1. intermetallic Lu2Pd2Sn (P4/mbm, #127): PET-OMat-S (machine-learned potential) ΔEf -0.94 eV atom⁻¹
2. Rb2Ni4Zn2O7 (P42/mnm): PBE+U ΔEf -1.30 eV atom⁻¹
3. NaBrF2 (R-3m): PBEsol+D3(BJ) ΔEf -1.67 eV atom⁻¹
4. InGa5NAs5 (P3m1, #156): GGA-PBE ΔEf -0.14 eV atom⁻¹
5. W4Ag (I4/mmm): SCAN (remark: doubtful: it includes the strain energy of another functional's geometry) ΔEf 0.51 eV atom⁻¹
6. ScAg2NiF7 (Imma): PBE+U ΔEf -2.64 eV atom⁻¹
7. intermetallic Fe2MnNi2 (R-3m, #166): LDA (remark: doubtful: it includes the strain energy of another functional's geometry) ΔEf -0.01 eV atom⁻¹
8. La4C2N5 (C2/m, #12): r²SCAN+D4 (remark: doubtful: it includes the strain energy of another functional's geometry) ΔEf -1.30 eV atom⁻¹
9. niobium tantalum vanadium oxide Nb2TaVO8 (Cmm2, #35): r²SCAN (remark: not the ground state; doubtful) ΔEf -2.85 eV atom⁻¹
10. titanium vanadium boride Ti3VB4 (Pm, #6): AM05 (remark: doubtful: it includes the strain energy of another functional's geometry) ΔEf -0.88 eV atom⁻¹
11. indium gallium nitride In3GaN4 (Cc, #9): SevenNet-0 (machine-learned potential) ΔEf -0.06 eV atom⁻¹
12. Al2AsSb (P3m1, #156): GGA-PBE ΔEf -0.29 eV atom⁻¹
13. GaAlNP (R3m, #160): rev-vdW-DF2 ΔEf -0.46 eV atom⁻¹
14. HfSnO4 (Cmmm): RPBE (remark: doubtful: it includes the strain energy of another functional's geometry) ΔEf -2.33 eV atom⁻¹
15. WGeTi (C2/m, #12): BLYP (remark: doubtful: it includes the strain energy of another functional's geometry) ΔEf -0.05 eV atom⁻¹
16. intermetallic PdPtNi6 (P4/mmm, #123): LAK (remark: doubtful: it includes the strain energy of another functional's geometry) ΔEf -0.01 eV atom⁻¹
17. intermetallic Nb3Mo3PtAl (Pmm2, #25): GGA-PBEsol ΔEf -0.26 eV atom⁻¹
18. barium strontium tin sulfide Ba3Sr3Sn2S2 (P-4m2, #115): LAK (remark: doubtful: it includes the strain energy of another functional's geometry) ΔEf -1.15 eV atom⁻¹
19. ZrV3Si2Ge2 (Pm, #6): GGA-PBE (remark: doubtful: it includes the strain energy of another functional's geometry) ΔEf -0.32 eV atom⁻¹
20. hafnium zirconium titanium oxide HfZr2TiO8 (C2/m, #12): GGA-PBE (remark: doubtful: it includes the strain energy of another functional's geometry) ΔEf -3.31 eV atom⁻¹
21. rubidium lithium tantalum oxide RbLiTa2O6 (Pmm2, #25): GGA-PBEsol ΔEf -2.69 eV atom⁻¹
22. TiPdGe (P4/nmm): GGA-PBEsol ΔEf -0.48 eV atom⁻¹
23. intermetallic AlCu (P4/nmm, #129): SevenNet-0 (machine-learned potential) ΔEf -0.19 eV atom⁻¹; vs experiment: AlCu (η2, C2/m): formation enthalpy = -39.9 kJ/mol, or -0.207 eV/atom
24. Cs3Co2F9 (P63/mmc): PBE+U ΔEf -2.64 eV atom⁻¹
25. intermetallic TaVIr2 (P4/mmm, #123): GGA-PBE ΔEf -0.53 eV atom⁻¹
26. Cu2Br3 (R-3c): PBE+D4 (remark: doubtful: it includes the strain energy of another functional's geometry) ΔEf -0.42 eV atom⁻¹
27. intermetallic LiAg2Al (Pm-3m, #221): GGA-PBE ΔEf -0.20 eV atom⁻¹
28. Zr3Si3N8 (R3): rev-vdW-DF2 (remark: doubtful: it includes the strain energy of another functional's geometry) ΔEf -1.27 eV atom⁻¹
29. strontium calcium copper antimonide SrCaCu2Sb2 (P-3m1, #164): WC (remark: doubtful: it includes the strain energy of another functional's geometry) ΔEf -0.71 eV atom⁻¹
30. Ge2BiSbS5 (R3m, #160): r²SCAN+rVV10 (remark: doubtful: it includes the strain energy of another functional's geometry) ΔEf -0.28 eV atom⁻¹
31. SnMgGe2N4 (Cm, #8): GGA-PBE (remark: doubtful: it includes the strain energy of another functional's geometry) ΔEf 0.04 eV atom⁻¹
32. tin strontium hafnium oxide SnSrHf2O6 (P4/mmm, #123): GGA-PBEsol ΔEf -3.00 eV atom⁻¹